DFT results

| compound | space group | case | method | remark | result |
|---|---|---|---|---|---|
| WRuO4 (tungsten ruthenium oxide) | Cmmm, #65 | (100) slab, 10.2 Å thick | DFT-r2SCAN | - | mean density of states in a window of roughly ±0.2 eV centred on EF 0.586 states/eV per atom |
| Sr2PdZn | R3m | (11-20) surface, 4.4 Å film | DFT-HSE06 | - | mean density of states in a window of roughly ±0.2 eV centred on EF 0.346 states/eV per atom |
| 4Ha-TaSe2 | - | 2D sheet, layer count 4 | DFT (LDA) | - | mean density of states in a window of roughly ±0.2 eV centred on EF 0.828 states/eV per atom |
| Mo3CrC4 (molybdenum chromium carbide) | Imm2, #44 | (100) slab, 7.1 Å thick | BLYP | - | mean density of states in a window of roughly ±0.2 eV centred on EF 0.526 states/eV per atom |
| Ca2Mg4Zn intermetallic | R-3m, #166 | (0001) slab, 14.8 Å thick | HSEsol | - | mean density of states in a window of roughly ±0.2 eV centred on EF 0.575 states/eV per atom |
| V3C (vanadium carbide) | Cmcm, #63 | (110) slab, 8.4 Å thick | optPBE-vdW | - | mean density of states in a window of roughly ±0.2 eV centred on EF 0.795 states/eV per atom |
| Ru2AuAl3 intermetallic | - | (110) slab, about 11 Å thick, orientation given in the ordered crystal's axes, with indium in place of the outermost aluminum | DFT-r2SCAN | - | mean density of states in a window of roughly ±0.2 eV centred on EF 0.535 states/eV per atom |
| Zr3SiN | Cmcm, #63 | - | MGGAC | - | mean density of states in a window of roughly ±0.2 eV centred on EF 0.433 states/eV per atom |
| Y6CSe5 | C2/m, #12 | (010) slab, 5.9 Å thick | DFT-HSE06 | - | mean density of states in a window of roughly ±0.2 eV centred on EF 0.475 states/eV per atom |
| VGe2 | I4/mmm | (100) surface, 9.7 Å film | DFT-HSE06 | - | mean density of states in a window of roughly ±0.2 eV centred on EF 0.459 states/eV per atom |
| Pd2AsTe | - | (11-20) film, about 8 Å thick, with S for the outermost Te | optB88-vdW | doubtful | mean density of states in a window of roughly ±0.2 eV centred on EF 0.462 states/eV per atom |
| Mg2PdSn2 intermetallic | I4_1/amd, #141 | (101) slab, 9.1 Å thick | DFT-HSE06 | - | mean density of states in a window of roughly ±0.2 eV centred on EF 0.167 states/eV per atom |
| Sc5ZrAu4 intermetallic | P4/mmm, #123 | - | DFT-r2SCAN | - | mean density of states in a window of roughly ±0.2 eV centred on EF 0.791 states/eV per atom |
| LaAgCu intermetallic | C2/m, #12 | - | DFT-PBEsol | - | mean density of states in a window of roughly ±0.2 eV centred on EF 0.699 states/eV per atom; Voigt–Reuss–Hill shear modulus 16.89 GPa; isotropic Young's modulus in the Voigt–Reuss–Hill (VRH) scheme 47.10 GPa; Poisson's ratio (Hill) 0.394; longitudinal sound speed in the polycrystalline material 3.442 km/s; polycrystalline transverse sound velocity 1.439 km/s |
| PtNiAgAl3 intermetallic | P3m1, #156 | - | EV93 | doubtful | mean density of states in a window of roughly ±0.2 eV centred on EF 0.375 states/eV per atom |
| Hf5NbRh4 intermetallic | P4/mmm, #123 | (110) slab, 7.0 Å thick | DFT-PBEsol | doubtful | mean density of states in a window of roughly ±0.2 eV centred on EF 0.915 states/eV per atom |
| Ag4Al7 intermetallic | C2/m, #12 | (001) slab, 19.7 Å thick | BEEF-vdW | - | mean density of states in a window of roughly ±0.2 eV centred on EF 0.331 states/eV per atom |
| Pu2Ni2Sn intermetallic | P4/mbm, #127 | - | optPBE-vdW | not the ground state | mean density of states in a window of roughly ±0.2 eV centred on EF 2.994 states/eV per atom; spin polarization ratio near the Fermi energy 82.92 %; largest single-site spin moment (m_max) 5.034 μB |
| Ti4C2PSe | P-6m2, #187 | - | DFT-PBEsol | - | mean density of states in a window of roughly ±0.2 eV centred on EF 0.399 states/eV per atom; Voigt–Reuss–Hill shear modulus 133.4 GPa; isotropic Young's modulus in the Voigt–Reuss–Hill (VRH) scheme 324.1 GPa; single-crystal elastic constant C11 327.2 GPa; single-crystal elastic constant C12 101.5 GPa; single-crystal elastic constant C13 122.4 GPa |
| PdCuZnAl intermetallic | F-43m, #216 | (110) slab, 6.3 Å thick | DFT-PBEsol | doubtful: the k-mesh, or the interpolation on it, may be too coarse | mean density of states in a window of roughly ±0.2 eV centred on EF 0.356 states/eV per atom |
| BaSrZnAl intermetallic | R3m, #160 | - | r²SCAN+SOC | - | mean density of states in a window of roughly ±0.2 eV centred on EF 1.033 states/eV per atom; mean magnitude of the group velocity on the Fermi surface 2.501 10⁵ m/s |
| V4MoIr5 intermetallic | P4/mmm, #123 | (110) slab, 5.8 Å thick | DFT-r2SCAN | - | mean density of states in a window of roughly ±0.2 eV centred on EF 1.101 states/eV per atom |
| VAu | P21/m | (100) surface, 5.5 Å film | DFT-PBEsol | - | mean density of states in a window of roughly ±0.2 eV centred on EF 0.878 states/eV per atom |
| Hf2CrB6 (hafnium chromium boride) | P6/mmm, #191 | (10-10) slab, 13.8 Å thick | DFT-HSE06 | - | mean density of states in a window of roughly ±0.2 eV centred on EF 0.196 states/eV per atom; spin polarization ratio near the Fermi energy -7.26 %; largest single-site spin moment (m_max) 2.691 μB |